Calculated properties

[transition-state theory on r2SCAN-D4//PBE0-D3(BJ)] the gas-phase reaction ZrCl3(OEt) → ZrCl3(OH) + C2H4 (remark: not checked against measurements): base-10 logarithm of the high-pressure limiting rate constant (in s⁻¹) at 200 °C = -12.9, base-10 logarithm of the high-pressure limiting rate constant (in s⁻¹) at 300 °C = -8.3, base-10 logarithm of the high-pressure limiting rate constant (in s⁻¹) at 400 °C = -5.0